{"compound": "MgSc2N", "space_group": "R-3m", "method": "HSE06", "near-Fermi-level density of states (DOS, window half-width ≈ 0.2 eV) [states/eV per atom]": 0.485, "average electron speed at the Fermi level [10⁵ m/s]": 3.428, "G_Hill [GPa]": 57.81, "isotropic Young's modulus in the Voigt–Reuss–Hill (VRH) scheme [GPa]": 140.9, "single-crystal elastic constant C11 [GPa]": 201.9, "single-crystal elastic constant C12 [GPa]": 49.63}